Computed values

[r²SCAN+rVV10] TaLaNaKO5 (P4/nmm, No. 129): volume = 15.2 Å³ per atom
[r2SCAN] Pd2LaGe2 (I4/mmm, No. 139): resistivity at 300 K of a square wire 8 nm wide in r2SCAN, with any correction for spin-orbit coupling = 24.4 μΩ cm, Drude lifetime of the electrons at 300 K in r2SCAN, with any correction for spin-orbit coupling = 6.5 fs, phonon-limited resistivity at 77 K by Ziman's formula = 5.92 μΩ cm, plasma energy in r2SCAN, with any correction for spin-orbit coupling = 5.17 eV, rise of the phonon-limited resistivity with temperature at 300 K in r2SCAN, with any correction for spin-orbit coupling = 0.345 % per K, ratio of the highest to the lowest resistivity by direction in r2SCAN, with any correction for spin-orbit coupling = 2.44
[HSE06] AgCuZnSnTe4 (I-4): computed least direct gap = 0.92 eV
[strained cells' stresses (r²SCAN+rVV10)] InGaAsP (R3m): longitudinal modulus, as AMSET was given it = 122 GPa
[r2SCAN] HgSiN2 (Pna21), (110) surface: ionization energy = 5.39 eV
[Slack's formula on r²SCAN's elastic constants] NaGe2N3 (Cmc2_1, No. 36): lattice thermal conductivity at 300 K by Slack's formula = 14.8 W/(m K)
[ensemble Monte Carlo (on r²SCAN's valleys corrected by HSE06, with an input set by hand)] magnesium germanium diarsenide (I-42d, No. 122), bands: hse06, direction: fastest, kelvin: 300, field: 100, length: 50, screening: 0.002 (remark: with an input chosen by hand): maximum drift velocity of electrons = 1.08 10⁷ cm/s, field at which electrons reach 90% of their maximum velocity = 0.9 kV/cm, field at the electrons' peak velocity = 1.3 kV/cm, fall of the electrons' velocity between the field of its maximum and twice that field = 30 %, drift velocity of electrons at 100 kV/cm = 0.34 10⁷ cm/s, mean energy of electrons at 100 kV/cm = 0.391 eV
[r²SCAN+rVV10] Ac2TeSe (R-3m, No. 166): computed band gap = 0.00 eV
[r²SCAN+rVV10] (010)-oriented TlHClF surface (Ima2, No. 46): surface energy = 0.26 J/m²
[r2SCAN] Ti3GaN4 (Pm-3m, No. 221): shear modulus = 151 GPa, Young's modulus = 380 GPa
[r²SCAN+rVV10 with the gap of HSE06, with independent particles] Tb2OCl3 (C2/m, No. 12): film's extinction coefficient k at 193 nm = 0.16, film's refractive index n at 193 nm = 2.44
[PBEsol] Ga9Mg2La3 (Immm, No. 71): volume = 20.4 Å³ per atom
[r2SCAN] CdHgCa2Se4 (I-42m, No. 121): electronic permittivity by r2SCAN = 5.39
[Boltzmann equation in r²SCAN] cesium scandium double molybdate (P-3m1, No. 164): mean width of the phonons, as a share of their frequency, at 300 K by the Boltzmann equation in r2SCAN = 19.13 %
[r²SCAN, with independent particles] FeB-type manganese monoboride (Pnma, No. 62): film's extinction coefficient k at 193 nm = 2.00, film's refractive index n at 193 nm = 1.92, thickness for an optical density of 3 at 193 nm = 53 nm
[linear response in r²SCAN] ZrHf3N4 (R-3m, No. 166): electron-phonon coupling λ in r2SCAN = 0.89